Calculated properties

DFT (r2SCAN) run on La2AlInO6 in No. 148 (remark: doubtful: the cell and its end members may not have kept one structure) finished: excess enthalpy over a mechanical mixture of R-3c LaAlO3 and R-3c LaInO3 = 24.57 meV per atom